DFT results

MgAgAl2 (Cmcm) by r²SCAN -> heat of formation -0.08 eV atom⁻¹
TbRu3B2 (P6/mmm) by r²SCAN -> heat of formation -0.52 eV atom⁻¹
Cs4SrSn3Br12 (Im-3m) by r2SCAN+rVV10 -> heat of formation -1.56 eV atom⁻¹
Ca2Cu7Zn3 (P2/m) by r²SCAN -> heat of formation -0.18 eV atom⁻¹
ScIr4Ga3 (P4/mmm) by r²SCAN -> heat of formation -0.68 eV atom⁻¹
Sr2Mg (P4/mmm) by r²SCAN -> heat of formation -0.03 eV atom⁻¹
YPt7 (Fm-3m) by r²SCAN -> heat of formation -0.50 eV atom⁻¹
C14H17BrCl2N2S (P-1) by r2SCAN+rVV10 -> heat of formation -0.14 eV atom⁻¹